Task: estimate the r2SCAN result for NiGa2O4 in I4/mmm.
Answer: density 5.976 g/cm³, mean distance to the nearest neighbour 1.814 Å, lattice constant a 3.785 Å, lattice constant c 10.17 Å and mean distance from the Ga site to its first shell of neighbours 1.755 Å